Simulation summary

Crystal	Space group	System	Method	Remark	Result	lab value
4H-silicon carbide	-	Pd at an interstitial site (Pd_{i})	DD-RSH-CAM	a lower state may be missing; less sure for a partly filled d or f shell; this method missed its lab check	transition level ε(+/2+) measured from the VBM 0.30 eV; transition level ε(+/2+) measured down from the CBM 3.03 eV; transition level ε(0/+) measured from the VBM 1.05 eV; donor ionization energy (0/+) 2.28 eV	-
iridium	Fm-3m	-	rev-vdW-DF2	-	cohesion energy 7.71 eV atom⁻¹	Ir (fcc, Fm-3m): cohesive energy 6.93 eV per atom (0 K)
amorphous Al2O3 on amorphous In3GaZn2O8	-	Al atom (bonded to 5 O at 1.82 to 2.06 Å; 2.3 Å from the defect's centre; 5.5 Å into the amorphous Al2O3 from the interface) at an O vacancy (charge +2; 4.2 Å into the amorphous Al2O3 from the interface) in a stack	PBEsol ΔSCF on HSE06 geometries	atoms' shifts narrowly missed their lab check; one small model of the interface; includes a wider rearrangement of the stack; the frozen core made Al's shifts 12% off in test molecules	Al 2p core-electron binding energy shift (ΔCEBE), zeroed at the interior average of the amorphous Al2O3 film without the defect 0.89 eV; initial-state Al 2p CLS vs. the mean line of the defect-free a-Al2O3 interior 0.81 eV; final-state term in ΔEB(Al 2p), taking the interior mean of the defect-free amorphous Al2O3 as zero 0.08 eV	-
low-density a-InGaZnO4 (ρ = 5.53 g/cm³)	-	Ga atom (bonded to 4 O; 3.45 Å from the defect) at an O vacancy holding two H (charge 0; as two H on metals; the missing O was bonded to 2 In and 1 Zn; nearest metals In at 2.0 Å, Zn at 2.1 Å, In at 2.1 Å, Zn at 3.6 Å and Zn at 3.6 Å)	DFT (r2SCAN)	not checked against measurements; a learned potential made the glass; with the core hole its sign may differ	initial-state chemical shift of the Ga 1s binding energy from its mean in the defect-free film -0.06 eV; initial-state Ga 1s core-level binding energy shift relative to the same atom in the defect-free structure 0.12 eV	-
reaction AlH(hfac)* → Al(hfac)* + H* on Al-terminated θ-CuAl2(001)	-	hfac: hexafluoroacetylacetonate	rev-vdW-DF2	this method puts whole depositions too far uphill	reaction energy for separately adsorbed reactants and products 0.73 eV	-
gas-phase dissociation Al(CH2SiMe3)Cl2 → AlCl2 + CH2SiMe3	-	-	ωB97M-V//ωB97X-D3(BJ)	not checked against measurements	bond dissociation energy at 0 K 3.76 eV	-
amorphous gallium zinc oxide with an atomic Ga:Zn ratio of 1:5	-	Zn atom (neighbours O at 1.96, 2.03 and 2.08 Å; H at 1.68 Å; nearest metal Zn at 2.81 Å; 1.68 Å from the defect) at an O vacancy holding two H (charge +2; as one H on metal and a hydroxyl; the missing O was bonded to 4 Zn; nearest metals Zn at 2.1 Å, Zn at 2.2 Å, Zn at 2.3 Å, Zn at 2.8 Å and Zn at 3.7 Å)	DFT (r2SCAN)	such values missed their lab check; a learned potential made the glass; the sign means little, as η is near 1	QCC C_Q for Zn-67 -13.1 MHz; asymmetry parameter of the nuclear quadrupole interaction 0.92	-
tantalum	Im-3m	unsupported 1.17-nm-thick nanosheet with (110) faces, made, at 300 K, for charge transport in the [001] direction in a slab of 5 atomic planes	PBEsol + non-self-consistent spin-orbit coupling on rescaled r2SCAN geometries	not checked against measurements	width-normalized ballistic conductance 25.2 G₀/nm; ballistic Landauer conductance per cross-sectional area G/A 1.69 ×10¹⁵ S/m²; per-area ballistic conductance ratio (G/A)/(G/A)_bulk 0.905; σ/σ_bulk (same constant τ) 0.784	-
amorphous Si3N4 with 4.3 NH2 and 4.3 NH per 100 Å² of surface	-	reaction C4H7O2* + H2 → nPrCOOH + H* at a full inhibitor layer of butanoic acid (bound by nPrCOOH + NH2* → C4H7O2* + NH3; 4.3 per nm²), 10 Pa gas pressure, 1.16 nm² cell	transition-state theory on rev-vdW-DF2//r2SCAN+rVV10	r2SCAN+rVV10 missed its lab check on layers' densities and losses; its edge-sharing tetrahedra may be unusually reactive; one patch of a glass that a learned potential made; the slab has a lower form	Arrhenius Ea of the reaction from the adsorbed state at 250 °C 1.81 eV; log10 of the rate constant from the adsorbed state in s⁻¹ at 250 °C -7.6; decadic logarithm of the reverse reaction rate constant, k in s⁻¹, at 250 °C -0.4; kB T² d ln k_des/dT for the gaseous product at 250 °C 0.66 eV; lg(k_des/s⁻¹) for gaseous product desorption, T = 250 °C 11.2; log10 γ (γ = reaction probability per collision) at 250 °C -20.1	-
Nd-doped, O-deficient tetragonal HfO2 (P42/nmc) with Nd on 6.25% of cation sites and compensating vacancies on 1.56% of O sites	-	in-plane cell vectors of the polar phase's (111) plane scaled by -2% biaxial strain, own orientation of lowest energy, one special quasi-random Hf30Nd2O63 cell	r2SCAN+rVV10	not checked against measurements; the tetragonal cell is distorted, and is tetragonal only on average	shortest lattice parameter of the pseudocubic cell 5.076 Å; intermediate pseudocubic lattice constant 5.089 Å; pseudocubic long-axis length 5.151 Å	-
amorphous Ga2O3	-	O atom (bonded to 4 Ga at 1.90 to 2.01 Å), defect-free, quenched sample 2	r2SCAN with semicore states	such values missed their lab check; a learned potential made the glass	¹⁷O QCC (C_Q) -0.74 MHz	-
amorphous Sc2O3	-	reaction Sc-O + H2O → Sc-OH + H-O of one molecule with one Sc-O bond, at the bond with the lowest transition state found	rev-vdW-DF2 on r2SCAN+rVV10 geometries	barely checked against measurements; a learned potential made the glass; probably about 0.2 eV too low, to judge by coupled cluster on molecules; the search is unsure in glasses with a metal; the molecule may have easier ways to react; the attacked bond doesn't fully break	activation energy Ea from the lowest-energy pre-reaction state at the bond 0.58 eV	-